First-principles data

With GGA-PBEsol, we obtain for As replacing Si (site 3 of 3) in CSi7 (#146) (1/28 substitution) a density of states within about 0.4 eV of the Fermi level of 0.211 states/eV per atom. Calculations on RuNiAl2 (#123) with r²SCAN yield a volume of 13 Å³ per atom.